Calculated properties

| compound | symmetry | theory | net magnetic moment μ [μ_B/atom] |
|---|---|---|---|
| Sc2CuAl3 | P63/mmc | DFT (r2SCAN) | 0.06 |